First-principles data

Compound & Space group & Case & Functional & Result \\
\hline
Ni3In2PBr & R3m, rhombohedral & +1% biaxial strain in the (0001) plane & WC & D(E) averaged from about 0.2 eV below to about 0.2 eV above EF 0.459 states/eV per atom \\
SnGe4Si7 & Cm & - & SevenNet-0 (machine-learned potential) & formation energy from the elements 0.03 eV/atom \\
WMoSe3Te & P3m1 & -3% uniaxial strain along [1-100] & rev-vdW-DF2 & length of lattice vector a 3.290 angstrom; lattice parameter c 26.78 angstrom; ρ 8.371 g cm⁻³; average distance from each atom to its closest neighbor 2.557 angstrom; shortest W–X distance (X in the first shell) 2.529 angstrom; maximum distance from W to its first-shell neighbors 2.722 angstrom \\
wurtzite indium antimonide & - & +2% biaxial strain in the (0001) plane & PET-OMAD-S (machine-learned potential) & elastic strain energy 7.220 meV atom⁻¹; direction-averaged in-plane stress σip (positive for tension) 1.617 GPa \\